Computed values

| crystal | space group | theory | result |
|---|---|---|---|
| ordered Na$_{1.5}$Li$_{0.5}$CeO$_{3}$ | C2/m | r2SCAN + spin-orbit coupling | valence spin splitting 0.00 meV; valence spin splitting coefficient α 0.00 eV Å; conduction spin splitting 0.00 meV; conduction spin splitting coefficient α 0.00 eV Å |
| KOCN | Ima2 | r2SCAN + spin-orbit coupling | valence spin splitting 0.00 meV; conduction spin splitting 0.00 meV |
| Ba2MgTe3 | Pnma | r2SCAN + spin-orbit coupling | valence spin splitting 0.00 meV; valence spin splitting coefficient α 0.00 eV Å; conduction spin splitting 0.00 meV; conduction spin splitting coefficient α 0.00 eV Å |
| NbI$_{2}$F$_{2}$ | Immm | r2SCAN + spin-orbit coupling | valence spin splitting 0.00 meV; valence spin splitting coefficient α 0.00 eV Å; conduction spin splitting 0.00 meV; conduction spin splitting coefficient α 0.00 eV Å |
| BaAu$_{2}$F$_{8}$ | I$\bar{4}$ | r2SCAN + spin-orbit coupling | valence spin splitting 16 meV; valence spin splitting coefficient α 0.07 eV Å; conduction spin splitting 6 meV; conduction spin splitting coefficient α 0.05 eV Å |
| C$_{9}$H$_{7}$NaO$_{7}$ | P$\bar{1}$ | r2SCAN + spin-orbit coupling | valence spin splitting 0.00 meV; valence spin splitting coefficient α 0.00 eV Å; conduction spin splitting 0.00 meV; conduction spin splitting coefficient α 0.00 eV Å |
| potassium tetrafluorobromate(III) | I4/mcm | r2SCAN + spin-orbit coupling | valence spin splitting 0.00 meV; valence spin splitting coefficient α 0.00 eV Å; conduction spin splitting 0.00 meV; conduction spin splitting coefficient α 0.00 eV Å |
| Na2PdS8O26 | P21/c | r2SCAN + spin-orbit coupling | valence spin splitting 0.00 meV; valence spin splitting coefficient α 0.00 eV Å; conduction spin splitting 0.00 meV; conduction spin splitting coefficient α 0.00 eV Å |